First-principles data

vdW-DF3-opt1 predicts that Au3Cu [Pm-3m, no. 221] has a density of states N(E) averaged over approximately EF ± 0.4 eV of 0.293 states/eV per atom.
PBEsol gives TcPtO4 [P21/c, no. 14] a density of states N(E) averaged over approximately EF ± 0.4 eV of 0.532 states/eV per atom.